Computed values

Task: estimate the r2SCAN+rVV10 result for tantalum triselenide (TaSe$_3$) [P2$_1$/m] (at 600 K).
Answer: cubic anharmonicity of the forces at classical thermal amplitudes as a percentage of the harmonic term 20, four-phonon scattering as a percentage of all scattering of heat-carrying phonons 6 and coherence contribution to lattice thermal conductivity in percent 5

Q: What does r2SCAN give for Ca2InTaO6 [P21/c] (at 600 K)?
A: The cubic anharmonicity of the forces at classical thermal amplitudes as a percentage of the harmonic term is 22, the four-phonon scattering as a percentage of all scattering of heat-carrying phonons is 15 and the coherence contribution to lattice thermal conductivity in percent is 28.

Task: estimate the r2SCAN result for Ti$_5$Si$_4$ [P4$_1$2$_1$2] (at 300 K).
Answer: cubic anharmonicity of the forces at classical thermal amplitudes as a percentage of the harmonic term 13, four-phonon scattering as a percentage of all scattering of heat-carrying phonons 2 and coherence contribution to lattice thermal conductivity in percent 4

Task: estimate the r2SCAN result for Ca3Ta2O8 [Cmce] (at 300 K).
Answer: cubic anharmonicity of the forces at classical thermal amplitudes as a percentage of the harmonic term 16, four-phonon scattering as a percentage of all scattering of heat-carrying phonons 4 and coherence contribution to lattice thermal conductivity in percent 9

Q: What does r2SCAN+U give for MgVO2 [R-3m] (at 600 K)?
A: The cubic anharmonicity of the forces at classical thermal amplitudes as a percentage of the harmonic term is 20, the four-phonon scattering as a percentage of all scattering of heat-carrying phonons is 23 and the coherence contribution to lattice thermal conductivity in percent is 2.

Task: estimate the r2SCAN+rVV10 result for Ba3UVS6 [R-3c] (at 300 K).
Answer: cubic anharmonicity of the forces at classical thermal amplitudes as a percentage of the harmonic term 18, four-phonon scattering as a percentage of all scattering of heat-carrying phonons 4 and coherence contribution to lattice thermal conductivity in percent 9

Q: What does r2SCAN give for Zr$_2$Pd$_2$InBi [I$\bar{4}$2d] (at 600 K)?
A: The cubic anharmonicity of the forces at classical thermal amplitudes as a percentage of the harmonic term is 21, the four-phonon scattering as a percentage of all scattering of heat-carrying phonons is 6 and the coherence contribution to lattice thermal conductivity in percent is 5.

Task: estimate the r2SCAN+U result for Zn2MnTeO6 [C2/c] (at 300 K).
Answer: cubic anharmonicity of the forces at classical thermal amplitudes as a percentage of the harmonic term 16, four-phonon scattering as a percentage of all scattering of heat-carrying phonons 6 and coherence contribution to lattice thermal conductivity in percent 4

Q: What does r2SCAN give for BaRhRuO$_6$ [P312] (at 600 K)?
A: The cubic anharmonicity of the forces at classical thermal amplitudes as a percentage of the harmonic term is 23, the four-phonon scattering as a percentage of all scattering of heat-carrying phonons is 14 and the coherence contribution to lattice thermal conductivity in percent is 16.

Q: What does r2SCAN give for RuSbO₄ [P2₁/c] (at 600 K)?
A: The cubic anharmonicity of the forces at classical thermal amplitudes as a percentage of the harmonic term is 18, the four-phonon scattering as a percentage of all scattering of heat-carrying phonons is 7 and the coherence contribution to lattice thermal conductivity in percent is 2.

Task: estimate the r2SCAN result for Cu$_2$CdSiSeS$_3$ [Cm] (at 600 K).
Answer: cubic anharmonicity of the forces at classical thermal amplitudes as a percentage of the harmonic term 29, four-phonon scattering as a percentage of all scattering of heat-carrying phonons 25 and coherence contribution to lattice thermal conductivity in percent 10

Q: What does r2SCAN give for chalcopyrite copper aluminum diselenide (at 600 K)?
A: The cubic anharmonicity of the forces at classical thermal amplitudes as a percentage of the harmonic term is 29, the four-phonon scattering as a percentage of all scattering of heat-carrying phonons is 26 and the coherence contribution to lattice thermal conductivity in percent is 6.

Task: estimate the r2SCAN result for Al2SnO4 [Ama2] (at 300 K).
Answer: cubic anharmonicity of the forces at classical thermal amplitudes as a percentage of the harmonic term 15, four-phonon scattering as a percentage of all scattering of heat-carrying phonons 13 and coherence contribution to lattice thermal conductivity in percent 6

Q: What does r2SCAN give for NiSeS [P2$_1$3] (at 300 K)?
A: The cubic anharmonicity of the forces at classical thermal amplitudes as a percentage of the harmonic term is 16, the four-phonon scattering as a percentage of all scattering of heat-carrying phonons is 5 and the coherence contribution to lattice thermal conductivity in percent is 2.

Task: estimate the r2SCAN result for Li$_2$PdP$_2$O$_7$ [Imma] (at 300 K).
Answer: cubic anharmonicity of the forces at classical thermal amplitudes as a percentage of the harmonic term 14, four-phonon scattering as a percentage of all scattering of heat-carrying phonons 14 and coherence contribution to lattice thermal conductivity in percent 7

Q: What does r2SCAN give for yttrium sulfide (Y$_2$S$_3$) [Pnma] (at 600 K)?
A: The cubic anharmonicity of the forces at classical thermal amplitudes as a percentage of the harmonic term is 21, the four-phonon scattering as a percentage of all scattering of heat-carrying phonons is 10 and the coherence contribution to lattice thermal conductivity in percent is 18.

Task: estimate the r2SCAN result for holmium oxysulfate (Ho$_2$O$_2$(SO$_4$)) [C2/c] (at 300 K).
Answer: cubic anharmonicity of the forces at classical thermal amplitudes as a percentage of the harmonic term 13, four-phonon scattering as a percentage of all scattering of heat-carrying phonons 9 and coherence contribution to lattice thermal conductivity in percent 8

Task: estimate the r2SCAN+U result for chromium(III) tetraphosphate (Cr$_2$P$_4$O$_{13}$) [P2$_1$/c] (at 600 K).
Answer: cubic anharmonicity of the forces at classical thermal amplitudes as a percentage of the harmonic term 18, four-phonon scattering as a percentage of all scattering of heat-carrying phonons 31 and coherence contribution to lattice thermal conductivity in percent 51

Q: What does r2SCAN give for MnTa2Se4 [C2/m] (at 300 K)?
A: The cubic anharmonicity of the forces at classical thermal amplitudes as a percentage of the harmonic term is 16, the four-phonon scattering as a percentage of all scattering of heat-carrying phonons is 7 and the coherence contribution to lattice thermal conductivity in percent is 4.

Q: What does r2SCAN give for GaAl$_2$As$_3$ [Cc] (at 600 K)?
A: The cubic anharmonicity of the forces at classical thermal amplitudes as a percentage of the harmonic term is 23 and the four-phonon scattering as a percentage of all scattering of heat-carrying phonons is 17.

Q: What does r2SCAN give for NaCaAsO$_4$ [Pnma] (at 600 K)?
A: The cubic anharmonicity of the forces at classical thermal amplitudes as a percentage of the harmonic term is 23, the four-phonon scattering as a percentage of all scattering of heat-carrying phonons is 14 and the coherence contribution to lattice thermal conductivity in percent is 26.

Task: estimate the r2SCAN+U result for BiCoSbO$_6$ [P4$_2$nm] (at 300 K).
Answer: cubic anharmonicity of the forces at classical thermal amplitudes as a percentage of the harmonic term 14, four-phonon scattering as a percentage of all scattering of heat-carrying phonons 4 and coherence contribution to lattice thermal conductivity in percent 2

Task: estimate the r2SCAN+rVV10 result for BaGaAlSe$_4$ [P4/nbm] (at 300 K).
Answer: cubic anharmonicity of the forces at classical thermal amplitudes as a percentage of the harmonic term 18, four-phonon scattering as a percentage of all scattering of heat-carrying phonons 7 and coherence contribution to lattice thermal conductivity in percent 4

Q: What does r2SCAN+rVV10 give for YScSe$_3$ [R3] (at 300 K)?
A: The cubic anharmonicity of the forces at classical thermal amplitudes as a percentage of the harmonic term is 18, the four-phonon scattering as a percentage of all scattering of heat-carrying phonons is 4 and the coherence contribution to lattice thermal conductivity in percent is 5.